YTi₃B₈ (yttrium titanium boride) (P6/mmm) by DFT-r2SCAN → K_0 228 GPa
Sc₃As₂S (P3̄m1), +3.6% biaxial strain in (0001), no Poisson relaxation by DFT-r2SCAN (remark: without LO-TO splitting) → top zone-centre optical mode 255 1/cm
β-BaZrP₂O₈ by DFT-PBEsol → mean atomic volume 15.0 Å^3/atom
Hf₄AlB₂Te (P6̄m2) by LAK → D(E) averaged from about 0.2 eV below to about 0.2 eV above E_F 0.390 states/eV per atom